Calculated properties

| Compound | Case | Method | Remark | Result |
|---|---|---|---|---|
| α-cristobalite SiO2(101) slab terminated by 4.9 single Si–OH groups per nm² of surface | etch step (*O)3Si(OCH3) + HF(g) → (*O)2SiF(OCH3) + *OH (HF breaking the Si-O back bond), A_cell = 1.63 nm² | HSE06-D3(BJ)//r²SCAN+rVV10 with a ωB97M-V cluster correction | r2SCAN+rVV10 missed its lab check on barriers | energy barrier from the adsorbed reactants to the transition state 1.66 eV; transition-state energy relative to the separated reactants 0.97 eV; reverse barrier 0.62 eV |
| Cl-terminated Si(110) | reaction SiH2(g) + Cl* → SiH2Cl* (insertion in a surface bond) at a surface Si atom, in-plane supercell area 1.25 nm² | r²SCAN+rVV10 | not checked against measurements; includes the strain of a crowded layer | activation barrier from the adsorbed state 0.42 eV; reverse barrier 2.70 eV |